DFT results

gaseous Mg(SiMe3)2⁻ (doublet, anion of: bis(trimethylsilyl)magnesium) was studied in ωB97X-D3(BJ), where its net atomic charge of magnesium in the Hirshfeld scheme equals -0.05 e, its Hirshfeld charge on each trimethylsilyl ligand equals -0.47 e, its Hirshfeld spin population on the Mg atom equals 0.75 and its Hirshfeld spin population on each trimethylsilyl ligand equals 0.13.